Simulation summary

[optB88-vdW//rev-vdW-DF2] the reaction NH3* → NH2* + H* on Rh(100) (remark: not checked against measurements): reaction energy (each species adsorbed separately) = -0.14 eV
[RPBE//rev-vdW-DF2] the reaction BOC(CH3)(CHC(CH3)(O))* → acac* + B* on Mo(111), acac: acetylacetonate (remark: not checked against measurements): reaction energy (each species adsorbed separately) = -0.13 eV
[r2SCAN+rVV10//rev-vdW-DF2] dissociation of adsorbed CH₃CCC(CH₃)O into adsorbed CH₃CCCCH₃ and O on the Co/Si-terminated CoSi₂(110) surface (remark: not checked against measurements): reaction energy (each species adsorbed separately) = -0.84 eV
[RPBE//rev-vdW-DF2] AlCl₃(a) → AlCl₂(a) + Cl(a) on the Al-terminated (100) face of NiAl (remark: this method puts whole depositions too far uphill): reaction energy (each species adsorbed separately) = -0.06 eV